Within PBEsol with spin–orbit coupling + Landauer transport, the Ir-Ir contact between fcc (111) faces with interfacial O at 15.6 at/nm² (bottom to top, close-packed rows parallel, leads twinned) (remark: the same calculation in r2SCAN missed its lab check on sharp joins of pure metals; an idealized interface; a lower structure may exist) is found to have a specific resistance of 0.807 fΩ m², a R̄ of 59.4 % and an area-normalized Landauer conductance of 0.7357 ×10¹⁵ S/m².
the fcc Cu(111) / 4 atomic planes of hcp Ru(0001) / fcc Cu(111) junction (listed from the bottom up, matched at 13:12:13 surface cells, strained by up to 1.8%, each crystal's close-packed rows turned from the last one's by 16° then 16°, the two leads aligned) was studied in PBEsol + Landauer transport (remark: the same calculation in r2SCAN missed its lab check on sharp joins of pure metals; an idealized interface), where its specific resistance equals 1.11 fΩ m², its R̄ equals 55.3 % and its area-normalized Landauer conductance equals 0.4970 ×10¹⁵ S/m².
the Mo/Mo2O5/Mo sandwich with bcc (110) leads and ~4 Å of melt-quenched Mo2O5 (3-sample average of small cells, stacking order bottom to top, parallel close-packed rows) was studied in r²SCAN + Landauer transport (remark: this method missed its lab check on sharp joins of pure metals; a learned potential made the glass; the film has reacted with the leads), where its specific resistance equals 3.58 fΩ m².
Within LDA + Landauer transport, the MnP-type NiSi(010) / 4 atomic planes of hcp Ti(0001) / MnP-type NiSi(010) junction (bottom layer first, near-coincidence cell with 1, 4 and 1 surface unit cells, strain no more than 3.4%, twist angles between neighbouring crystals' close-packed directions θ1 = 13°, θ2 = 13°) (remark: the same calculation in r2SCAN missed its lab check on sharp joins of pure metals; an idealized interface; a layer is distorted or partly rebuilt; its magnetic state is unsure) is found to have a specific resistance of 3.19 fΩ m², a R̄ of 65.5 % and an area-normalized Landauer conductance of 0.2052 ×10¹⁵ S/m².
Within r²SCAN + Landauer transport, the B20 CoSi(001) homojunction at an interfacial F coverage of 7.8 atoms nm⁻² (layers listed bottom to top, close-packed directions aligned) (remark: this method missed its lab check on sharp joins of pure metals; an idealized interface; sensitive to the cell, as the crystal has few channels) is found to have a specific resistance of 116 fΩ m², a R̄ of 88.4 % and an area-normalized Landauer conductance of 0.007617 ×10¹⁵ S/m².
the asymmetric 51° grain boundary (7 -1 2)/(5 -3 -2) in FeB-type TiSi was studied in PBEsol + Landauer transport (remark: the same calculation in r2SCAN missed its lab check on pure metals' clean boundaries; a lower structure may exist), where its specific resistance equals 5.74 fΩ m², its mean probability of electron backscattering into the (7 -1 2) grain for incidence from that grain equals 58.6 %, its mean probability of electron backscattering into the (5 -3 -2) grain for incidence from that grain equals 59.0 % and its area-normalized Landauer conductance equals 0.1025 ×10¹⁵ S/m².
Within PBEsol + Landauer transport, the Σ25 (534)[11-2] symmetric tilt grain boundary in fcc Rh (remark: the same calculation in r2SCAN missed its lab check) is found to have a specific resistance of 0.391 fΩ m², a R̄ of 46.6 % and an area-normalized Landauer conductance of 1.193 ×10¹⁵ S/m².
the fault with a displacement of approximately [0.67 -0.67 0.5] that started as the 1/2[1 -1 1] antiphase boundary on the (1 1 0) plane of CsCl-type IrAl was studied in LAK + Landauer transport (remark: the same calculation in r2SCAN missed its lab check on pure metals' clean boundaries; it slid to another displacement vector as it relaxed), where its specific resistance equals 11.1 fΩ m², its R̄ equals 75.7 % and its area-normalized Landauer conductance equals 0.06822 ×10¹⁵ S/m².
the Σ75 (7-51)[11-2] symmetric tilt grain boundary in bcc Mo was studied in PBEsol + Landauer transport (remark: the same calculation in r2SCAN missed its lab check), where its specific resistance equals 0.657 fΩ m², its R̄ equals 44.6 % and its area-normalized Landauer conductance equals 0.6783 ×10¹⁵ S/m².
the Si-terminated fluorite CoSi2(111) / CsCl-type IrAl(110) junction (listed from the bottom up, strained by up to 2.3%, each crystal's close-packed rows turned from the last one's by 9°) was studied in PBEsol with spin–orbit coupling + Landauer transport (remark: the same calculation in r2SCAN missed its lab check on sharp joins of pure metals; an idealized interface), where its specific resistance equals 5.46 fΩ m², its average reflection probability for electrons incident from the lower CoSi2 equals 84.1 %, its R̄ for electrons incident from the upper IrAl equals 58.2 % and its area-normalized Landauer conductance equals 0.1302 ×10¹⁵ S/m².
Ru(hcp)(0001) / a-TiO, about 7 Å, melt-quenched / Ru(hcp)(0001) (minimum-energy sample out of 3 small ones, bottom layer first, close-packed directions ∥) was studied in r²SCAN + Landauer transport (remark: this method missed its lab check on sharp joins of pure metals; a learned potential made the glass), where its specific resistance equals 10.6 fΩ m², its R̄ equals 94.7 % and its area-normalized Landauer conductance equals 0.08931 ×10¹⁵ S/m².
the Σ51 (551)[1-10] symmetric tilt grain boundary in CsCl-type RhAl was studied in r²SCAN + Landauer transport (remark: this method missed its lab check on pure metals' clean boundaries), where its specific resistance equals 2.89 fΩ m², its R̄ equals 54.6 % and its area-normalized Landauer conductance equals 0.1887 ×10¹⁵ S/m².
Within LAK + Landauer transport, the Σ59 (7-13)[11-2] symmetric tilt grain boundary in rock-salt HfN (remark: the same calculation in r2SCAN missed its lab check on pure metals' clean boundaries) is found to have a specific resistance of 1.87 fΩ m², a R̄ of 67.6 % and an area-normalized Landauer conductance of 0.3613 ×10¹⁵ S/m².
the (10-14)[1-210] symmetric tilt GB in hcp Os was studied in PBEsol with spin–orbit coupling + Landauer transport (remark: the same calculation in r2SCAN missed its lab check), where its specific resistance equals 0.828 fΩ m², its R̄ equals 54.1 % and its area-normalized Landauer conductance equals 0.6533 ×10¹⁵ S/m².
the MnP-type PtSi(010) / 7.5 F atoms per nm² / MnP-type PtSi(010) junction (listed from the bottom up, close-packed rows parallel) was studied in r²SCAN + Landauer transport (remark: this method missed its lab check on sharp joins of pure metals; an idealized interface), where its specific resistance equals 4.18 fΩ m², its R̄ equals 64.2 % and its area-normalized Landauer conductance equals 0.1537 ×10¹⁵ S/m².
Within PBEsol + Landauer transport, the CsCl-type RhAl(110) / 7 atomic planes of Ta-terminated rock-salt TaN(111) / CsCl-type RhAl(110) junction (listed from the bottom up, matched at 8:12:8 surface cells, strained by up to 2.9%, each crystal's close-packed rows turned from the last one's by 7° then 7°) (remark: the same calculation in r2SCAN missed its lab check on sharp joins of pure metals; an idealized interface; a layer is distorted or partly rebuilt) is found to have a specific resistance of 11.5 fΩ m², a R̄ of 82.5 % and an area-normalized Landauer conductance of 0.07183 ×10¹⁵ S/m².
Within r²SCAN + Landauer transport, the fcc Ir(111) – a-TaN – fcc Ir(111) junction, a-TaN melt-quenched and about 5 Å thick (lowest-energy structure out of 3 small models, stacking bottom to top, close-packed rows parallel, leads twin-related to each other) (remark: this method missed its lab check on sharp joins of pure metals; a learned potential made the glass) is found to have a specific resistance of 5.84 fΩ m², a R̄ of 91.7 % and an area-normalized Landauer conductance of 0.1571 ×10¹⁵ S/m².
the rock-salt TiN(001) / C11b MoSi2(110) junction (layers listed bottom to top, 12:6 commensurate supercell, up to 2% strain, close-packed directions misaligned by 3° between successive crystals) was studied in LAK + Landauer transport (remark: the same calculation in r2SCAN missed its lab check on sharp joins of pure metals; an idealized interface; sensitive to the cell, as the crystal has few channels), where its specific resistance equals 8.93 fΩ m², its average reflection probability for electrons incident from the lower TiN equals 93.8 %, its R̄ for electrons incident from the upper MoSi2 equals 31.3 % and its area-normalized Landauer conductance equals 0.07009 ×10¹⁵ S/m².
the (111)-oriented fcc Cu/fcc Al bimetallic interface (layers listed bottom to top, 9:7 commensurate supercell, up to 0.7% strain, close-packed directions misaligned by 19° between successive crystals) was studied in LAK + Landauer transport (remark: the same calculation in r2SCAN missed its lab check; an idealized interface), where its specific resistance equals 0.408 fΩ m², its mean reflection coefficient for electrons arriving from the bottom Cu layer equals 26.7 %, its mean electron reflection probability for incidence from the upper Al equals 39.6 % and its area-normalized Landauer conductance equals 0.8133 ×10¹⁵ S/m².
the BCC W(110)/FCC Cu(111) contact with 3 × 10¹⁴ atoms/cm² of interfacial oxygen (layers listed bottom to top, 14:18 commensurate supercell, up to 1.3% strain, close-packed directions misaligned by 6° between successive crystals) was studied in PBEsol with spin–orbit coupling + Landauer transport (remark: the same calculation in r2SCAN missed its lab check on sharp joins of pure metals; an idealized interface), where its specific resistance equals 1.82 fΩ m², its mean reflection coefficient for electrons arriving from the bottom W layer equals 54.6 %, its mean electron reflection probability for incidence from the upper Cu equals 69.5 % and its area-normalized Landauer conductance equals 0.3405 ×10¹⁵ S/m².
the (-9 3 4)/(-5 -1 20) asymmetric GB (θ = 60°) of MoSi2 (C11b) was studied in PBEsol + Landauer transport (remark: the same calculation in r2SCAN missed its lab check on pure metals' clean boundaries; a lower structure may exist; sensitive to the cell, as the crystal has few channels; a form of nearly equal energy has another resistance), where its specific resistance equals 18.5 fΩ m², its mean probability of electron backscattering into the (-9 3 4) grain for incidence from that grain equals 69.6 %, its mean probability of electron backscattering into the (-5 -1 20) grain for incidence from that grain equals 75.0 % and its area-normalized Landauer conductance equals 0.03920 ×10¹⁵ S/m².
the BCC Mo(110)/FCC Cu(111) contact with 7.8 × 10¹⁴ atoms/cm² of interfacial oxygen (layers listed bottom to top, 11:14 commensurate supercell, up to 1.7% strain, close-packed directions misaligned by 4° between successive crystals) was studied in PBEsol + Landauer transport (remark: the same calculation in r2SCAN missed its lab check on sharp joins of pure metals; an idealized interface), where its specific resistance equals 1.27 fΩ m², its mean reflection coefficient for electrons arriving from the bottom Mo layer equals 60.8 %, its mean electron reflection probability for incidence from the upper Cu equals 57.9 % and its area-normalized Landauer conductance equals 0.4685 ×10¹⁵ S/m².
Within PBEsol + Landauer transport, the asymmetric 48.6° grain boundary (2 -5 0)/(-14 -1 8) (Σ87) in CsCl-type RuAl (remark: the same calculation in r2SCAN missed its lab check on pure metals' clean boundaries; a form of nearly equal energy has another resistance) is found to have a specific resistance of 1.54 fΩ m², a mean probability of electron backscattering into the (2 -5 0) grain for incidence from that grain of 67.0 %, a mean probability of electron backscattering into the (-14 -1 8) grain for incidence from that grain of 67.5 % and an area-normalized Landauer conductance of 0.4375 ×10¹⁵ S/m².
the fcc Ir(111) / 4 atomic planes of CsCl-type NiAl(110) / fcc Ir(111) junction (listed from the bottom up, matched at 13:7:13 surface cells, strained by up to 1.8%, close-packed rows parallel, the two leads twinned) was studied in LAK + Landauer transport (remark: the same calculation in r2SCAN missed its lab check on sharp joins of pure metals; an idealized interface), where its specific resistance equals 1.33 fΩ m², its R̄ equals 71.3 % and its area-normalized Landauer conductance equals 0.5372 ×10¹⁵ S/m².
Within PBEsol + Landauer transport, the asymmetric 58° grain boundary (5 -7 2 11)/(5 -3 -2 -1) in hcp Ru (remark: the same calculation in r2SCAN missed its lab check) is found to have a specific resistance of 0.829 fΩ m², a mean probability of electron backscattering into the (5 -7 2 11) grain for incidence from that grain of 59.8 %, a mean probability of electron backscattering into the (5 -3 -2 -1) grain for incidence from that grain of 54.1 % and an area-normalized Landauer conductance of 0.6871 ×10¹⁵ S/m².
Within PBEsol + Landauer transport, the Σ17 (223)[1-10] symmetric tilt grain boundary in rock-salt TiN (remark: the same calculation in r2SCAN missed its lab check on pure metals' clean boundaries) is found to have a specific resistance of 1.08 fΩ m², a R̄ of 58.5 % and an area-normalized Landauer conductance of 0.5437 ×10¹⁵ S/m².
Within r²SCAN + Landauer transport, the MnP-type NiSi(010) / Si-terminated fluorite NiSi2(111) junction (layers listed bottom to top, 4:9 commensurate supercell, up to 1.7% strain, close-packed directions misaligned by 13° between successive crystals) (remark: this method missed its lab check on sharp joins of pure metals; an idealized interface) is found to have a specific resistance of 3.33 fΩ m², a R̄ of 65.0 % and an area-normalized Landauer conductance of 0.1953 ×10¹⁵ S/m².
the [1-10] symmetric tilt grain boundary Σ9(114) in fcc silver was studied in r²SCAN + Landauer transport (remark: this method missed its lab check; a lower structure may exist; may depend on the cell's size), where its specific resistance equals 0.106 fΩ m², its R̄ equals 8.46 % and its area-normalized Landauer conductance equals 0.7975 ×10¹⁵ S/m².
the fcc Cu(111) / one sheet of 2H-TaS2 / fcc Cu(111) junction (listed from the bottom up, matched at 12:7:12 surface cells, strained by up to 0.4%, each crystal's close-packed rows turned from the last one's by 11° then 11°, the two leads aligned, taking the sheet's zigzag rows) was studied in LAK + Landauer transport (remark: the same calculation in r2SCAN missed its lab check on sharp joins of pure metals; an idealized interface), where its specific resistance equals 9.06 fΩ m², its R̄ equals 91.1 % and its area-normalized Landauer conductance equals 0.1005 ×10¹⁵ S/m².
the Σ9 (5 5 11)/(1 1 13)[1-10] asymmetric tilt grain boundary in fcc Cu was studied in r²SCAN + Landauer transport (remark: this method missed its lab check; may depend on the cell's size), where its specific resistance equals 0.124 fΩ m², its mean probability of electron backscattering into the (5 5 11) grain for incidence from that grain equals 12.9 %, its mean probability of electron backscattering into the (1 1 13) grain for incidence from that grain equals 11.6 % and its area-normalized Landauer conductance equals 0.9850 ×10¹⁵ S/m².
the Pt-rich antiphase boundary on (1 1 1) with displacement vector 1/2[1 0 0] in fluorite PtAl2 was studied in PBEsol + Landauer transport (remark: the same calculation in r2SCAN missed its lab check on pure metals' clean boundaries), where its specific resistance equals 0.742 fΩ m², its R̄ equals 40.8 % and its area-normalized Landauer conductance equals 0.5499 ×10¹⁵ S/m².
the (122) twin GB in NiSi (MnP prototype) was studied in LAK + Landauer transport (remark: the same calculation in r2SCAN missed its lab check on pure metals' clean boundaries), where its specific resistance equals 1.57 fΩ m², its R̄ equals 47.7 % and its area-normalized Landauer conductance equals 0.3044 ×10¹⁵ S/m².